Relaxed structures from a DFT study of these cases:
- tricarbonyl(trimethylenemethane)ruthenium adsorbed on amorphous HfO2 with 6.7 F per nm²
- the reaction Ru(tmm)(CO)3 → Ru(tmm)(CO)2* + CO (Ru(tmm)(CO)3 = tricarbonyl(trimethylenemethane)ruthenium) on amorphous HfO2 with 6.7 F per nm²

They can include metastable forms and reference structures, such as a clean host or a free molecule. Learned potentials proposed many of the starting structures, and made any amorphous part.

A slab (C7F8H12Hf28O58Ru), relaxed in r2SCAN+rVV10 with the first 49 atoms held:
114
Lattice="11.0452 0 0 -0.3012 10.8186 0 0 0 32.5" pbc="T T F"
H 3.936 6.808 6
O 4.146 7.474 6.655
H 0.503 1.544 7.021
H 2.618 3.776 7.006
O 1.034 0.885 7.479
O 1.971 3.436 7.627
H 6.892 8.544 7.691
O 1.544 9.102 7.87
O 9.528 8.735 8.066
Hf 3.057 7.979 8.209
H 4.377 10.627 8.22
O 2.018 6.307 8.3
O 4.565 9.685 8.312
O 6.901 8.256 8.61
Hf -0.088 9.996 8.558
O 10.165 4.413 8.75
Hf 2.333 1.742 8.914
O 4.261 1.958 8.916
Hf 1.026 4.792 8.981
H 6.879 6.044 8.958
O 9.872 0.572 9.287
O 6.962 5.309 9.578
O 7.57 2.533 9.751
Hf 8.725 8.243 9.782
O 1.72 0.124 9.932
Hf 5.617 9.168 10.042
O 1.548 3.061 10.13
Hf 8.717 4.309 10.109
O 3.958 7.954 10.117
Hf 5.618 2.347 10.356
O 9.403 6.454 10.39
O 10.53 9.066 10.431
O 5.564 0.263 10.567
Hf 8.797 1.012 10.78
O 7.66 9.826 10.836
O 0.983 5.385 10.872
O 5.046 4.194 10.951
O 6.887 7.56 10.973
O 9.74 2.813 11.216
Hf 6.206 5.764 11.69
O 1.466 8.172 11.661
Hf 0.732 10.249 11.7
Hf -0.152 6.857 11.828
Hf 0.517 3.438 11.92
O 7.726 4.499 11.956
O 4.279 2.08 12.061
O 6.846 1.814 12.203
Hf 3.387 7.977 12.179
O 5.192 9.052 12.168
O 9.955 0.185 12.264
O 0.984 1.502 12.351
O 4.183 6.148 12.361
O 10.292 5.045 12.611
O 2.785 10.203 12.586
Hf 5.149 0.31 12.656
Hf 7.388 8.709 12.735
Hf 4.029 3.966 12.799
O 9.412 8.123 12.805
O 2.044 4.12 13.182
O 6.864 6.838 13.387
O 6.686 10.447 13.513
Hf 7.377 3.163 13.627
O 5.768 4.379 13.652
O 0.428 9.902 13.724
O 0.394 6.863 13.929
Hf 10.747 1.075 13.993
O -0.041 3.157 14.246
O 2.968 8.104 14.231
O 8.815 1.793 14.322
O 3.778 2.769 14.535
O 4.448 0.155 14.581
Hf 10.282 5.132 14.593
O 8.292 4.743 14.765
Hf 10.137 8.615 14.756
Hf 2.23 10.125 14.757
O 7.893 8.678 14.896
O 1.543 1.2 15.029
O 6.433 1.86 15.105
Hf 1.904 3.334 15.124
Hf 7.851 0.186 15.178
Hf 7.496 6.619 15.245
O 9.566 10.519 15.345
O 3.295 5.223 15.381
Hf 1.892 6.867 15.391
O 9.487 6.827 15.62
F 5.463 7.162 15.7
O 0.83 5.039 15.843
Hf 4.602 1.676 15.927
O 0.952 8.627 15.866
F 3.321 0.001 16.644
F 5.229 3.662 16.647
Hf 4.62 5.584 16.776
F 2.852 2.709 16.87
F 6.599 10.681 16.855
F 6.774 5.694 16.969
F 3.142 7.118 17.049
H 5.105 8.798 17.786
O 5.078 1.461 18.208
F 4.192 5.292 18.604
H 2.818 9.3 18.58
C 5.353 8.483 18.792
H 6.318 8.008 18.931
C 5.154 0.655 19.045
C 3.13 8.997 19.571
C 4.302 8.194 19.719
H 2.353 8.922 20.323
Ru 4.952 10.089 20.293
C 6.782 10.337 20.839
C 4.732 7.985 21.064
O 7.88 10.448 21.134
H 5.674 7.479 21.238
C 4.408 0.151 21.783
H 3.984 7.881 21.84
O 3.875 0.646 22.663

A slab (C7F8H12Hf28O58Ru), relaxed in r2SCAN+rVV10 with the first 49 atoms held:
114
Lattice="11.0452 0 0 -0.3012 10.8186 0 0 0 32.5" pbc="T T F"
H 3.936 6.808 6
O 4.146 7.474 6.655
H 0.503 1.544 7.021
H 2.618 3.776 7.006
O 1.034 0.885 7.479
O 1.971 3.436 7.627
H 6.892 8.544 7.691
O 1.544 9.102 7.87
O 9.528 8.735 8.066
Hf 3.057 7.979 8.209
H 4.377 10.627 8.22
O 2.018 6.307 8.3
O 4.565 9.685 8.312
O 6.901 8.256 8.61
Hf -0.088 9.996 8.558
O 10.165 4.413 8.75
Hf 2.333 1.742 8.914
O 4.261 1.958 8.916
Hf 1.026 4.792 8.981
H 6.879 6.044 8.958
O 9.872 0.572 9.287
O 6.962 5.309 9.578
O 7.57 2.533 9.751
Hf 8.725 8.243 9.782
O 1.72 0.124 9.932
Hf 5.617 9.168 10.042
O 1.548 3.061 10.13
Hf 8.717 4.309 10.109
O 3.958 7.954 10.117
Hf 5.618 2.347 10.356
O 9.403 6.454 10.39
O 10.53 9.066 10.431
O 5.564 0.263 10.567
Hf 8.797 1.012 10.78
O 7.66 9.826 10.836
O 0.983 5.385 10.872
O 5.046 4.194 10.951
O 6.887 7.56 10.973
O 9.74 2.813 11.216
Hf 6.206 5.764 11.69
O 1.466 8.172 11.661
Hf 0.732 10.249 11.7
Hf -0.152 6.857 11.828
Hf 0.517 3.438 11.92
O 7.726 4.499 11.956
O 4.279 2.08 12.061
O 6.846 1.814 12.203
Hf 3.387 7.977 12.179
O 5.192 9.052 12.168
O 9.953 0.185 12.268
O 0.984 1.501 12.351
O 4.181 6.147 12.356
O 10.305 5.049 12.631
O 2.785 10.204 12.585
Hf 5.143 0.306 12.652
Hf 7.389 8.714 12.73
Hf 4.029 3.969 12.794
O 9.416 8.119 12.8
O 2.047 4.12 13.176
O 6.837 6.855 13.387
O 6.684 10.448 13.511
Hf 7.378 3.163 13.624
O 5.766 4.371 13.651
O 0.434 9.906 13.726
O 0.393 6.87 13.942
Hf 10.748 1.079 13.996
O -0.03 3.158 14.243
O 2.978 8.112 14.231
O 8.819 1.8 14.324
O 3.779 2.766 14.527
O 4.449 0.156 14.576
Hf 10.283 5.122 14.621
O 8.273 4.782 14.701
Hf 10.145 8.612 14.751
Hf 2.231 10.13 14.767
O 7.917 8.683 14.876
O 1.543 1.205 15.039
O 6.449 1.842 15.146
Hf 1.91 3.343 15.115
Hf 7.855 0.175 15.178
Hf 7.505 6.632 15.234
O 3.319 5.241 15.352
Hf 1.903 6.876 15.394
O 9.576 10.523 15.356
O 9.493 6.828 15.636
F 5.495 7.199 15.744
O 0.869 5.052 15.835
Hf 4.589 1.673 15.919
O 0.965 8.64 15.868
F 5.232 3.678 16.608
F 3.336 0.061 16.654
Hf 4.638 5.6 16.75
F 6.633 10.551 16.842
F 2.865 2.732 16.875
O 9.576 3.712 16.896
F 6.803 5.664 16.945
F 3.157 7.103 17.067
C 8.956 3.242 17.74
O 5.415 1.568 18.159
H 10.019 0.46 18.379
C 6.451 1.914 18.552
F 4.299 5.303 18.601
H 8.166 10.446 18.91
C 9.164 0.445 19.045
Ru 8.122 2.425 19.247
H 10.945 2.314 19.728
C 7.511 4.075 20.041
C 9.274 1.065 20.327
C 10.069 2.253 20.361
O 7.173 5.052 20.52
H 7.352 0.315 21.003
C 8.057 1.133 21.076
H 10.095 2.84 21.271
H 8.043 1.696 22

A slab (C7F8H12Hf28O58Ru), relaxed in r2SCAN+rVV10 with the first 49 atoms held:
114
Lattice="11.0452 0 0 -0.3012 10.8186 0 0 0 32.5" pbc="T T F"
H 3.936 6.808 6
O 4.146 7.474 6.655
H 0.503 1.544 7.021
H 2.618 3.776 7.006
O 1.034 0.885 7.479
O 1.971 3.436 7.627
H 6.892 8.544 7.691
O 1.544 9.102 7.87
O 9.528 8.735 8.066
Hf 3.057 7.979 8.209
H 4.377 10.627 8.22
O 2.018 6.307 8.3
O 4.565 9.685 8.312
O 6.901 8.256 8.61
Hf -0.088 9.996 8.558
O 10.165 4.413 8.75
Hf 2.333 1.742 8.914
O 4.261 1.958 8.916
Hf 1.026 4.792 8.981
H 6.879 6.044 8.958
O 9.872 0.572 9.287
O 6.962 5.309 9.578
O 7.57 2.533 9.751
Hf 8.725 8.243 9.782
O 1.72 0.124 9.932
Hf 5.617 9.168 10.042
O 1.548 3.061 10.13
Hf 8.717 4.309 10.109
O 3.958 7.954 10.117
Hf 5.618 2.347 10.356
O 9.403 6.454 10.39
O 10.53 9.066 10.431
O 5.564 0.263 10.567
Hf 8.797 1.012 10.78
O 7.66 9.826 10.836
O 0.983 5.385 10.872
O 5.046 4.194 10.951
O 6.887 7.56 10.973
O 9.74 2.813 11.216
Hf 6.206 5.764 11.69
O 1.466 8.172 11.661
Hf 0.732 10.249 11.7
Hf -0.152 6.857 11.828
Hf 0.517 3.438 11.92
O 7.726 4.499 11.956
O 4.279 2.08 12.061
O 6.846 1.814 12.203
Hf 3.387 7.977 12.179
O 5.192 9.052 12.168
O 9.951 0.184 12.261
O 0.977 1.497 12.354
O 4.18 6.145 12.359
Hf 5.172 0.324 12.649
O 10.3 5.042 12.621
O 2.765 10.188 12.578
Hf 4.038 3.96 12.815
O 9.402 8.118 12.822
Hf 7.386 8.713 12.755
O 2.051 4.094 13.188
O 6.856 6.843 13.386
Hf 7.392 3.189 13.601
O 6.703 10.461 13.555
O 5.778 4.404 13.654
O 0.409 9.888 13.731
O 0.4 6.851 13.939
Hf 10.735 1.058 13.995
O -0.038 3.139 14.249
O 2.978 8.087 14.234
O 8.802 1.783 14.304
O 4.426 0.133 14.533
O 3.804 2.73 14.537
Hf 10.301 5.117 14.61
O 8.307 4.74 14.742
Hf 2.224 10.105 14.744
Hf 10.12 8.601 14.772
O 7.866 8.644 14.934
O 1.543 1.172 15.023
O 6.422 1.933 15
Hf 1.923 3.291 15.119
Hf 7.791 0.282 15.221
Hf 7.488 6.6 15.24
O 9.511 10.507 15.34
O 3.325 5.155 15.371
Hf 1.913 6.854 15.401
O 9.488 6.806 15.635
O 0.871 5.022 15.843
F 5.471 7.1 15.758
Hf 4.633 1.591 15.913
O 0.954 8.603 15.869
F 3.337 0.008 16.635
F 6.271 0.115 16.65
F 5.252 3.504 16.798
Hf 4.634 5.477 16.777
F 2.909 2.637 16.868
F 6.781 5.572 16.936
F 3.179 7.042 17.051
C 9.719 2.458 17.436
H 7.601 1.961 17.593
H 8.47 4.224 17.59
H 8.765 0.507 17.705
H 0.171 0.898 17.692
C 8.61 1.584 17.706
C 9.467 3.833 17.739
H 10.289 4.539 17.693
C -0.045 1.953 17.811
H 0.812 2.615 17.804
F 4.192 5.238 18.604
Ru 9.611 2.459 19.508
C 8.047 3.082 20.426
C 9.842 0.846 20.516
C 10.851 3.504 20.521
O 7.097 3.462 20.932
O 0.561 4.145 21.087
O 9.679 10.679 21.075

A slab (C7F8H12Hf28O58Ru), relaxed in r2SCAN+rVV10 with the first 49 atoms held:
114
Lattice="11.0452 0 0 -0.3012 10.8186 0 0 0 32.5" pbc="T T F"
H 3.936 6.808 6
O 4.146 7.474 6.655
H 0.503 1.544 7.021
H 2.618 3.776 7.006
O 1.034 0.885 7.479
O 1.971 3.436 7.627
H 6.892 8.544 7.691
O 1.544 9.102 7.87
O 9.528 8.735 8.066
Hf 3.057 7.979 8.209
H 4.377 10.627 8.22
O 2.018 6.307 8.3
O 4.565 9.685 8.312
O 6.901 8.256 8.61
Hf -0.088 9.996 8.558
O 10.165 4.413 8.75
Hf 2.333 1.742 8.914
O 4.261 1.958 8.916
Hf 1.026 4.792 8.981
H 6.879 6.044 8.958
O 9.872 0.572 9.287
O 6.962 5.309 9.578
O 7.57 2.533 9.751
Hf 8.725 8.243 9.782
O 1.72 0.124 9.932
Hf 5.617 9.168 10.042
O 1.548 3.061 10.13
Hf 8.717 4.309 10.109
O 3.958 7.954 10.117
Hf 5.618 2.347 10.356
O 9.403 6.454 10.39
O 10.53 9.066 10.431
O 5.564 0.263 10.567
Hf 8.797 1.012 10.78
O 7.66 9.826 10.836
O 0.983 5.385 10.872
O 5.046 4.194 10.951
O 6.887 7.56 10.973
O 9.74 2.813 11.216
Hf 6.206 5.764 11.69
O 1.466 8.172 11.661
Hf 0.732 10.249 11.7
Hf -0.152 6.857 11.828
Hf 0.517 3.438 11.92
O 7.726 4.499 11.956
O 4.279 2.08 12.061
O 6.846 1.814 12.203
Hf 3.387 7.977 12.179
O 5.192 9.052 12.168
O 9.963 0.179 12.255
O 0.986 1.502 12.353
O 4.183 6.148 12.362
Hf 5.145 0.312 12.648
O 10.297 5.045 12.616
O 2.78 10.198 12.581
Hf 7.394 8.707 12.735
Hf 4.034 3.96 12.812
O 9.416 8.123 12.811
O 2.048 4.104 13.188
O 6.869 6.838 13.387
O 6.7 10.458 13.5
Hf 7.387 3.171 13.613
O 5.774 4.388 13.652
O 0.426 9.906 13.731
O 0.404 6.86 13.934
Hf 10.741 1.073 13.987
O 2.97 8.106 14.236
O 8.808 1.781 14.284
O -0.04 3.153 14.254
O 4.437 0.168 14.555
O 3.794 2.753 14.55
Hf 10.298 5.131 14.6
O 8.304 4.744 14.762
Hf 10.138 8.623 14.768
Hf 2.233 10.128 14.762
O 7.893 8.679 14.897
O 1.53 1.197 15.044
O 6.455 1.895 15.099
Hf 1.918 3.32 15.131
Hf 7.816 0.197 15.17
Hf 7.509 6.624 15.243
O 3.301 5.218 15.37
Hf 1.897 6.871 15.402
O 9.545 10.528 15.355
O 9.496 6.829 15.622
F 5.487 7.165 15.726
Hf 4.631 1.639 15.941
O 0.844 5.033 15.852
O 0.953 8.63 15.87
F 3.34 0.033 16.642
F 5.24 3.654 16.646
F 6.186 10.618 16.599
H 8.411 3.212 16.837
Hf 4.635 5.578 16.755
H 9.85 2.055 16.853
F 2.881 2.69 16.882
F 6.799 5.658 16.954
F 3.164 7.102 17.058
C 9.135 2.647 17.415
O 5.374 1.577 18.264
O 8.607 9.514 18.32
F 4.294 5.321 18.608
C 6.468 1.56 18.65
C 9.544 3.142 18.696
C 8.366 10.579 18.66
H 0.077 1.666 18.881
H 7.763 4.359 18.92
Ru 8.272 1.565 19.19
C 10.402 2.266 19.425
C 8.515 3.785 19.447
H 10.662 2.516 20.446
H 8.719 4.077 20.47
C 7.983 1.179 21.05
O 7.828 0.985 22.163

A slab (C7F8H12Hf28O58Ru), relaxed in r2SCAN+rVV10 with the first 49 atoms held:
114
Lattice="11.0452 0 0 -0.3012 10.8186 0 0 0 32.5" pbc="T T F"
H 3.936 6.808 6
O 4.146 7.474 6.655
H 0.503 1.544 7.021
H 2.618 3.776 7.006
O 1.034 0.885 7.479
O 1.971 3.436 7.627
H 6.892 8.544 7.691
O 1.544 9.102 7.87
O 9.528 8.735 8.066
Hf 3.057 7.979 8.209
H 4.377 10.627 8.22
O 2.018 6.307 8.3
O 4.565 9.685 8.312
O 6.901 8.256 8.61
Hf -0.088 9.996 8.558
O 10.165 4.413 8.75
Hf 2.333 1.742 8.914
O 4.261 1.958 8.916
Hf 1.026 4.792 8.981
H 6.879 6.044 8.958
O 9.872 0.572 9.287
O 6.962 5.309 9.578
O 7.57 2.533 9.751
Hf 8.725 8.243 9.782
O 1.72 0.124 9.932
Hf 5.617 9.168 10.042
O 1.548 3.061 10.13
Hf 8.717 4.309 10.109
O 3.958 7.954 10.117
Hf 5.618 2.347 10.356
O 9.403 6.454 10.39
O 10.53 9.066 10.431
O 5.564 0.263 10.567
Hf 8.797 1.012 10.78
O 7.66 9.826 10.836
O 0.983 5.385 10.872
O 5.046 4.194 10.951
O 6.887 7.56 10.973
O 9.74 2.813 11.216
Hf 6.206 5.764 11.69
O 1.466 8.172 11.661
Hf 0.732 10.249 11.7
Hf -0.152 6.857 11.828
Hf 0.517 3.438 11.92
O 7.726 4.499 11.956
O 4.279 2.08 12.061
O 6.846 1.814 12.203
Hf 3.387 7.977 12.179
O 5.192 9.052 12.168
O 9.953 0.186 12.264
O 0.983 1.503 12.35
O 4.182 6.147 12.362
O 10.294 5.047 12.609
O 2.785 10.201 12.585
Hf 5.148 0.309 12.655
Hf 7.388 8.71 12.736
Hf 4.028 3.967 12.795
O 9.413 8.123 12.805
O 2.044 4.126 13.189
O 6.87 6.836 13.38
O 6.682 10.448 13.518
Hf 7.378 3.162 13.627
O 5.767 4.374 13.648
O 0.425 9.904 13.724
O 0.398 6.864 13.932
Hf 10.741 1.074 13.993
O -0.045 3.157 14.246
O 2.968 8.105 14.233
O 8.809 1.787 14.327
O 3.777 2.782 14.541
O 4.442 0.166 14.578
Hf 10.285 5.137 14.592
O 8.297 4.74 14.753
Hf 10.135 8.611 14.757
Hf 2.225 10.124 14.755
O 7.889 8.675 14.894
O 1.537 1.203 15.025
O 6.432 1.865 15.12
Hf 1.898 3.336 15.128
Hf 7.844 0.178 15.187
Hf 7.488 6.61 15.239
O 9.56 10.516 15.348
O 3.302 5.235 15.426
Hf 1.898 6.871 15.4
O 9.482 6.825 15.619
F 5.463 7.135 15.672
O 0.83 5.04 15.846
Hf 4.596 1.684 15.923
O 0.951 8.629 15.863
F 3.304 0.007 16.636
F 5.192 3.651 16.7
Hf 4.621 5.599 16.821
F 2.831 2.688 16.875
F 6.774 5.624 16.926
F 6.583 10.662 16.864
F 3.14 7.152 17.073
O 5.042 1.383 18.242
O 5.608 7.722 18.371
F 4.114 5.263 18.629
C 4.828 0.476 18.934
C 5.056 8.53 18.971
O 1.336 9.287 18.951
C 2.395 9.487 19.315
Ru 4.159 9.826 20.036
H 6.436 0.285 21.641
H 6.466 9.295 21.621
C 5.738 10.097 21.598
C 3.786 0.088 21.882
H 4.13 1.113 21.931
H 4.605 7.696 21.889
C 3.92 8.534 21.861
H 2.888 8.315 22.103
C 4.423 9.85 22.103
H 2.443 10.741 22.125

A slab (C7F8H12Hf28O58Ru), relaxed in r2SCAN+rVV10 with the first 49 atoms held:
114
Lattice="11.0452 0 0 -0.3012 10.8186 0 0 0 32.5" pbc="T T F"
H 3.936 6.808 6
O 4.146 7.474 6.655
H 0.503 1.544 7.021
H 2.618 3.776 7.006
O 1.034 0.885 7.479
O 1.971 3.436 7.627
H 6.892 8.544 7.691
O 1.544 9.102 7.87
O 9.528 8.735 8.066
Hf 3.057 7.979 8.209
H 4.377 10.627 8.22
O 2.018 6.307 8.3
O 4.565 9.685 8.312
O 6.901 8.256 8.61
Hf -0.088 9.996 8.558
O 10.165 4.413 8.75
Hf 2.333 1.742 8.914
O 4.261 1.958 8.916
Hf 1.026 4.792 8.981
H 6.879 6.044 8.958
O 9.872 0.572 9.287
O 6.962 5.309 9.578
O 7.57 2.533 9.751
Hf 8.725 8.243 9.782
O 1.72 0.124 9.932
Hf 5.617 9.168 10.042
O 1.548 3.061 10.13
Hf 8.717 4.309 10.109
O 3.958 7.954 10.117
Hf 5.618 2.347 10.356
O 9.403 6.454 10.39
O 10.53 9.066 10.431
O 5.564 0.263 10.567
Hf 8.797 1.012 10.78
O 7.66 9.826 10.836
O 0.983 5.385 10.872
O 5.046 4.194 10.951
O 6.887 7.56 10.973
O 9.74 2.813 11.216
Hf 6.206 5.764 11.69
O 1.466 8.172 11.661
Hf 0.732 10.249 11.7
Hf -0.152 6.857 11.828
Hf 0.517 3.438 11.92
O 7.726 4.499 11.956
O 4.279 2.08 12.061
O 6.846 1.814 12.203
Hf 3.387 7.977 12.179
O 5.192 9.052 12.168
O 9.948 0.186 12.26
O 0.978 1.495 12.351
O 4.182 6.146 12.361
O 10.291 5.043 12.605
O 2.767 10.186 12.58
Hf 5.173 0.326 12.653
Hf 4.036 3.961 12.814
O 9.397 8.117 12.82
Hf 7.383 8.711 12.757
O 2.05 4.102 13.187
O 6.86 6.836 13.388
Hf 7.386 3.185 13.606
O 6.702 10.459 13.566
O 5.774 4.404 13.659
O 0.41 9.883 13.726
O 0.4 6.849 13.932
Hf 10.728 1.058 13.99
O -0.044 3.142 14.229
O 2.968 8.081 14.237
O 8.793 1.782 14.328
O 4.423 0.129 14.539
O 3.791 2.734 14.539
Hf 10.297 5.124 14.588
Hf 2.218 10.102 14.744
O 8.313 4.724 14.759
Hf 10.116 8.6 14.766
O 7.856 8.637 14.94
O 1.53 1.169 15.021
O 6.402 1.928 14.988
Hf 1.911 3.294 15.121
Hf 7.785 0.277 15.233
Hf 7.486 6.593 15.244
O 9.503 10.498 15.305
O 3.303 5.158 15.39
Hf 1.901 6.851 15.407
O 9.484 6.803 15.624
O 0.841 5.016 15.844
F 5.471 7.105 15.766
Hf 4.618 1.595 15.914
O 0.943 8.603 15.868
F 3.33 0.006 16.636
F 6.284 0.168 16.691
F 5.202 3.509 16.802
Hf 4.629 5.491 16.784
F 2.856 2.623 16.867
F 6.776 5.551 16.923
F 3.172 7.051 17.054
H 10.689 3.198 17.235
H 0.322 1.497 17.48
H 8.256 3.62 17.464
C 9.194 1.658 17.583
C 10.53 2.179 17.575
C 8.164 2.615 17.855
H 7.153 2.268 18.021
C 9.05 0.385 18.237
H 9.557 10.488 18.156
H 7.756 10.808 18.416
F 4.242 5.285 18.628
Ru 9.526 2.135 19.569
C 9.889 3.945 20.065
O 10.089 5.043 20.303
C 10.978 1.347 20.543
C 8.178 1.832 20.899
O 0.813 0.862 21.084
O 7.349 1.638 21.659

A slab (C6F8H12Hf28O57Ru), relaxed in r2SCAN+rVV10 with the first 49 atoms held:
112
Lattice="11.0452 0 0 -0.3012 10.8186 0 0 0 32.5" pbc="T T F"
H 3.936 6.808 6
O 4.146 7.474 6.655
H 0.503 1.544 7.021
H 2.618 3.776 7.006
O 1.034 0.885 7.479
O 1.971 3.436 7.627
H 6.892 8.544 7.691
O 1.544 9.102 7.87
O 9.528 8.735 8.066
Hf 3.057 7.979 8.209
H 4.377 10.627 8.22
O 2.018 6.307 8.3
O 4.565 9.685 8.312
O 6.901 8.256 8.61
Hf -0.088 9.996 8.558
O 10.165 4.413 8.75
Hf 2.333 1.742 8.914
O 4.261 1.958 8.916
Hf 1.026 4.792 8.981
H 6.879 6.044 8.958
O 9.872 0.572 9.287
O 6.962 5.309 9.578
O 7.57 2.533 9.751
Hf 8.725 8.243 9.782
O 1.72 0.124 9.932
Hf 5.617 9.168 10.042
O 1.548 3.061 10.13
Hf 8.717 4.309 10.109
O 3.958 7.954 10.117
Hf 5.618 2.347 10.356
O 9.403 6.454 10.39
O 10.53 9.066 10.431
O 5.564 0.263 10.567
Hf 8.797 1.012 10.78
O 7.66 9.826 10.836
O 0.983 5.385 10.872
O 5.046 4.194 10.951
O 6.887 7.56 10.973
O 9.74 2.813 11.216
Hf 6.206 5.764 11.69
O 1.466 8.172 11.661
Hf 0.732 10.249 11.7
Hf -0.152 6.857 11.828
Hf 0.517 3.438 11.92
O 7.726 4.499 11.956
O 4.279 2.08 12.061
O 6.846 1.814 12.203
Hf 3.387 7.977 12.179
O 5.192 9.052 12.168
O 9.961 0.187 12.258
O 0.992 1.503 12.343
O 4.184 6.149 12.361
O 10.291 5.047 12.609
O 2.792 10.204 12.593
Hf 5.151 0.308 12.67
Hf 7.384 8.713 12.738
Hf 4.028 3.966 12.792
O 9.413 8.124 12.797
O 2.047 4.13 13.182
O 6.87 6.838 13.384
O 6.667 10.441 13.533
Hf 7.378 3.167 13.628
O 5.766 4.372 13.649
O 0.43 9.895 13.709
O 0.393 6.866 13.931
Hf 10.755 1.083 13.983
O -0.037 3.163 14.237
O 2.962 8.1 14.228
O 8.823 1.804 14.315
O 3.783 2.788 14.542
O 4.434 0.157 14.62
Hf 10.276 5.138 14.592
Hf 10.134 8.605 14.748
Hf 2.213 10.11 14.729
O 8.287 4.746 14.759
O 7.904 8.68 14.887
O 1.545 1.205 15.013
O 6.436 1.851 15.145
Hf 1.901 3.347 15.122
Hf 7.892 0.192 15.185
Hf 7.486 6.624 15.249
O 9.594 10.52 15.319
O 3.293 5.232 15.426
Hf 1.893 6.866 15.404
O 9.484 6.826 15.618
F 5.45 7.142 15.656
O 0.823 5.043 15.842
Hf 4.602 1.706 15.939
O 0.952 8.635 15.859
F 3.198 0.021 16.661
F 5.181 3.657 16.717
Hf 4.618 5.617 16.822
F 2.822 2.706 16.869
F 6.757 5.671 16.95
F 6.971 10.686 16.979
F 3.14 7.161 17.056
O 5.572 8.298 18.259
C 4.97 9.28 18.317
C 5.57 1.273 18.594
F 4.145 5.332 18.637
Ru 3.89 10.804 18.623
O 6.429 1.996 18.861
H 1.723 1.312 18.962
H 1.385 9.636 18.958
C 2.608 1.264 19.585
C 2.259 9.656 19.601
H 2.975 2.205 19.977
H 2.568 8.71 20.028
C 2.923 0.052 20.255
C 4.272 0.007 20.775
H 4.696 0.912 21.193
H 4.326 9.901 21.212

A slab (C6F8H12Hf28O57Ru), relaxed in r2SCAN+rVV10 with the first 49 atoms held:
112
Lattice="11.0452 0 0 -0.3012 10.8186 0 0 0 32.5" pbc="T T F"
H 3.936 6.808 6
O 4.146 7.474 6.655
H 0.503 1.544 7.021
H 2.618 3.776 7.006
O 1.034 0.885 7.479
O 1.971 3.436 7.627
H 6.892 8.544 7.691
O 1.544 9.102 7.87
O 9.528 8.735 8.066
Hf 3.057 7.979 8.209
H 4.377 10.627 8.22
O 2.018 6.307 8.3
O 4.565 9.685 8.312
O 6.901 8.256 8.61
Hf -0.088 9.996 8.558
O 10.165 4.413 8.75
Hf 2.333 1.742 8.914
O 4.261 1.958 8.916
Hf 1.026 4.792 8.981
H 6.879 6.044 8.958
O 9.872 0.572 9.287
O 6.962 5.309 9.578
O 7.57 2.533 9.751
Hf 8.725 8.243 9.782
O 1.72 0.124 9.932
Hf 5.617 9.168 10.042
O 1.548 3.061 10.13
Hf 8.717 4.309 10.109
O 3.958 7.954 10.117
Hf 5.618 2.347 10.356
O 9.403 6.454 10.39
O 10.53 9.066 10.431
O 5.564 0.263 10.567
Hf 8.797 1.012 10.78
O 7.66 9.826 10.836
O 0.983 5.385 10.872
O 5.046 4.194 10.951
O 6.887 7.56 10.973
O 9.74 2.813 11.216
Hf 6.206 5.764 11.69
O 1.466 8.172 11.661
Hf 0.732 10.249 11.7
Hf -0.152 6.857 11.828
Hf 0.517 3.438 11.92
O 7.726 4.499 11.956
O 4.279 2.08 12.061
O 6.846 1.814 12.203
Hf 3.387 7.977 12.179
O 5.192 9.052 12.168
O 9.961 0.187 12.258
O 0.992 1.503 12.343
O 4.184 6.148 12.361
O 10.291 5.048 12.61
O 2.791 10.204 12.593
Hf 5.15 0.307 12.67
Hf 7.383 8.713 12.738
Hf 4.028 3.967 12.792
O 9.413 8.124 12.796
O 2.047 4.131 13.182
O 6.869 6.838 13.384
O 6.666 10.44 13.533
Hf 7.378 3.167 13.627
O 5.766 4.371 13.649
O 0.43 9.896 13.71
O 0.393 6.867 13.932
Hf 10.755 1.083 13.984
O -0.037 3.164 14.237
O 2.962 8.101 14.228
O 8.823 1.804 14.314
O 3.782 2.788 14.541
O 4.432 0.158 14.619
Hf 10.276 5.138 14.592
Hf 10.134 8.606 14.747
Hf 2.213 10.111 14.73
O 8.287 4.747 14.759
O 7.905 8.68 14.885
O 1.546 1.204 15.014
O 6.437 1.848 15.148
Hf 1.9 3.348 15.121
Hf 7.891 0.191 15.185
Hf 7.487 6.624 15.249
O 9.594 10.521 15.319
O 3.294 5.235 15.424
Hf 1.894 6.867 15.403
O 9.484 6.827 15.619
F 5.452 7.145 15.66
O 0.824 5.043 15.842
Hf 4.602 1.707 15.939
O 0.954 8.637 15.859
F 3.206 0.026 16.667
F 5.18 3.659 16.716
Hf 4.617 5.618 16.822
F 2.82 2.71 16.868
F 6.757 5.672 16.95
F 6.975 10.67 16.978
F 3.14 7.162 17.057
O 5.561 8.3 18.272
C 4.966 9.286 18.332
Ru 4.204 0.006 18.63
C 5.598 1.278 18.58
F 4.143 5.33 18.636
O 6.464 1.996 18.839
H 1.758 1.37 18.963
H 1.384 9.695 18.999
C 2.646 1.32 19.582
C 2.262 9.712 19.637
H 3.027 2.261 19.957
H 2.56 8.77 20.078
C 2.948 0.114 20.269
C 4.299 0.058 20.781
H 4.738 0.963 21.184
H 4.343 9.953 21.229
